Calculated properties

compound; symmetry; method; result
monoclinic F1 H1 I1 K1; Cm; r2SCAN shifted to the HSE06 gap + SOC; "refractive index n (λ → ∞) 1.70; ε_∞ 2.90; refractive index n (λ = 589 nm) 1.74; optical anisotropy Δn in the long-wavelength limit 0.106; refractive-index anisotropy at 589 nm 0.114; ν_d 30"
tetragonal Au1 Fe2 Pt1; P4/mmm; DFT-r2SCAN; "absorption cross section per unit volume of a small sphere in water from 400 to 700 nm 17 μm²/μm³; absorption cross section per unit volume of a small sphere in water from 700 to 1350 nm 4.9 μm²/μm³"
monoclinic Ga1 Mg4 Rh1; C2/c; DFT-r2SCAN; "number of 4d electrons per rhodium atom in filled states 9.0; barycentre of the filled part of the Rh 4d band referenced to the Fermi energy -2.14 eV; number of 4s electrons per gallium atom in filled states 1.7; barycentre of the filled part of the Ga 4s band referenced to the Fermi energy -6.17 eV; number of 4p electrons per gallium atom in filled states 3.5; barycentre of the filled part of the Ga 4p band referenced to the Fermi energy -2.26 eV"
orthorhombic Mn2 Nb1 O8 Zr1; Cmmm; r2SCAN+U; "Mn–O nearest-neighbor distance 1.94 angstrom; Nb–O nearest-neighbor distance 1.97 angstrom; Zr–O nearest-neighbor distance 2.07 angstrom"
cubic Ag1 Co1 Cr4 Se8; F-43m; DFT-r2SCAN; "V_zz(Ag) 0.00 ×10²¹ V/m²; V_zz(Co) 0.00 ×10²¹ V/m²; V_zz(Cr) -0.59 ×10²¹ V/m²; asymmetry parameter η of the Cr EFG tensor 0.00; absolute value of the nuclear quadrupole coupling constant of chromium 2.13 MHz; maximum chromium nuclear quadrupole resonance (NQR) frequency 1.07 MHz"
triclinic C12H20CoN10O6; P-1; r2SCAN+rVV10; "splitting between the top valence band and the next same-spin band 0.13 eV; splitting between the highest spin-up and highest spin-down valence states 0.49 eV"
orthorhombic Bi1 Eu3 O16 V4; C222; DFT-r2SCAN; ΔH_f -2.76 eV atom⁻¹
monoclinic Bi2 Hf1 Rh2 Ti1; Pm; DFT-r2SCAN; "Rh–Bi nearest-neighbor distance 2.69 angstrom; Ti–Rh nearest-neighbor distance 2.69 angstrom; Hf–Rh nearest-neighbor distance 2.73 angstrom"
MgRh3C; Pm-3m; DFT-r2SCAN; ΔH_f -0.27 eV atom⁻¹
orthorhombic Ag1 Pd3 S1; Pma2; DFT-r2SCAN; "PDOS(E_F) of palladium 4d orbitals per eV per atom of Pd 0.43; PDOS(E_F) of silver 4d orbitals per eV per atom of Ag 0.039; PDOS(E_F) of sulfur 3p orbitals per eV per atom of S 0.52"
Mn3PtO8; R-3m; r2SCAN+U+rVV10; "bulk-to-shear modulus ratio 1.58; speed of sound (longitudinal) 4.86 km/s; speed of sound (transverse waves) 2.85 km/s; mean sound velocity v_m 3.16 km/s; Debye temperature θ_D 425 K; glass limit of κ_lat 1.2 W/(m K)"
rhombohedral Cl6 Cs1 In2 Y1; R3; r2SCAN+rVV10; "number of 5p electrons per cesium atom in filled states 6.0; band center ε_5p − E_VBM of occupied Cs states -7.20 eV; number of 4d electrons per yttrium atom in filled states 1.6; number of 5s electrons per indium atom in filled states 1.9; band center ε_5s − E_VBM of occupied In states -1.88 eV; number of 5p electrons per indium atom in filled states 0.8"